- SrAg2GeS4 (space group Pmn21): r2SCAN formation energy -0.86 eV per atom
- ZrTi2PdO (space group I4/mcm), neutral Zr-on-Ti antisite, 30-atom cell, from the pure elements: PET-OMat-S (machine-learned potential) formation energy 0.29 eV